{"compound": "clean Ru(0001)", "system": "surface Ru atom (bonded to 9 Ru, and to C of the adsorbate; level with the adsorbate-free surface's top heavy atom) beside the adsorbed product of the step aniline → NHPh* + H* (aniline dissociates at a bond to H), θ = 0.99 nm⁻²", "method": "r2SCAN ΔSCF on r2SCAN+rVV10 geometries", "remark": "its lab check passed, but had no case like this; the product may have lower forms", "Fermi-referenced Ru 3d5/2 XPS binding energy calibrated to a single measured peak [eV]": 279.73, "ruthenium 3d5/2 core-electron binding energy shift (ΔCEBE) from the same level in the substrate [eV]": -0.27, "initial-state contribution to the Ru 3d5/2 core-level shift relative to the substrate peak [eV]": -0.24, "ΔBE_final(Ru 3d5/2) vs. substrate peak [eV]": -0.03}
{"compound": "clean RuAl(110)", "system": "surface Ru atom (bonded to 6 Al and 4 Ru, and to O of the adsorbate; 0.1 Å above the adsorbate-free surface's top heavy atom) beside intact adsorbed iPrOH, θ = 1.00 nm⁻²", "method": "PBEsol ΔSCF on r2SCAN+rVV10 geometries", "remark": "its lab check passed, but had no case like this; its calibration, in a metal, may not carry over", "Fermi-referenced Ru 3d5/2 XPS binding energy calibrated to a single measured peak [eV]": 278.81}